Calculated properties

We ran r²SCAN on Pt2TiCa (P4/mmm) and found that its colour CIELAB (L*) is 79, its colour CIELAB (a*) is -2, its colour CIELAB (b*) is 13 and its colour CIELAB (C*) is 13.
We ran r²SCAN on Pt4Pd3Rh (Immm) and found that its colour CIELAB (L*) is 91, its colour CIELAB (a*) is 0.00, its colour CIELAB (b*) is 4 and its colour CIELAB (C*) is 4.